Calculated properties

cubic CaHfO3 was studied in vdW-DF (remark: doubtful), where its hole mass (harmonic mean over directions) equals 1.329 m_e.

Within PET-MAD-S 1.6 (machine-learned potential), TaZrTi2Si8 (Amm2, no. 38) is found to have a formation energy of -0.52 eV per atom.